compound & space group & case & functional & result \\
\hline
Hf3CN2 & P21/m & +1% biaxial strain in the (001) plane & DFT (r2SCAN) & maximum first-shell C–neighbour separation r$_{max}$ 2.285 Å; strain perpendicular to the (001) plane -0.613 % \\
orthorhombic WV$_7$CN$_5$ & Amm2, no. 38 & - & DFT (r2SCAN) & maximum first-shell C–neighbour separation r$_{max}$ 2.063 Å \\
orthorhombic Ta$_2$CS & Amm2, no. 38 & +2.4% (001) biaxial strain & DFT-PBEsol & maximum first-shell C–neighbour separation r$_{max}$ 2.295 Å; strain perpendicular to the (001) plane -2.626 % \\
monoclinic Ge$_5$C$_7$ & Cm, no. 8 & -0.75% (010) biaxial strain & DFT (r2SCAN) & maximum first-shell C–neighbour separation r$_{max}$ 2.193 Å; strain perpendicular to the (010) plane 0.452 % \\